MnP-type ZrTe by DFT (PBEsol) → energy of formation -1.0 eV per atom
Y2O2S (P63/mmc, hexagonal) by TASK → calculated band gap 4.3 eV [measured: Y2O2S (P-3m1): band gap = 4.7 eV]
Ta2Mo intermetallic (Cmcm, orthorhombic) by DFT (PBEsol) → lowest optical phonon at the zone centre (negative if imaginary) 115.7 cm⁻¹
Ga7NP6 (I-4m2, tetragonal) by hybrid DFT (HSE06) → mean electron mass 0.21 electron masses
wurtzite MgSe (P63mc, hexagonal), -1% biaxial strain parallel to (0001) by DFT (LDA) → volume 26 Å³ per atom
Ti2SSeTe2 (P3m1, trigonal) by DFT (LDA) → density of states within about 0.2 eV of the Fermi level 0.860 states/eV per atom
TaNb4CN4 (P3m1) by DFT (r2SCAN) → energy of formation -1.1 eV per atom
gallium aluminum nitride (GaAlN2) (Pmn21, orthorhombic), -1.5% biaxial strain parallel to (001) by DD-RSH-CAM → calculated smallest direct gap 4.970 eV
LuHfPd2 intermetallic (Pm, monoclinic) by DFT (PBEsol) → volume 19 Å³ per atom
Ag2ScF5 (Immm) by PET-MAD-S 1.6 (machine-learned potential) → energy of formation -2.7 eV per atom
Cd2Mg2HgZnS6 (Cm) by DFT (PBEsol) → static permittivity 9
CaCu2SiSe4 (I-42m, tetragonal), fixed CaCu2SiS4 cell by r2SCAN+D4 → lowest optical phonon at the zone centre (negative if imaginary) -56.12 cm⁻¹, mean electronic relative permittivity 7.511, long-wavelength refractive index (mean over directions) 2.741
SrLa2F8 (C2/m) by vdW-DF-cx → calculated band gap 6.5 eV
cubic BaZrO3 (Pm-3m, cubic) by SG4 → static permittivity 71 [measured: static permittivity = 43 (cubic perovskite)]
MoCu4 intermetallic (I4/m, tetragonal) by r2SCAN+rVV10 → volume 12 Å³ per atom
cesium potassium molybdenum fluoride (Cs2KMoF6) (Fm-3m, cubic) by DFT (PBEsol) → volume 19 Å³ per atom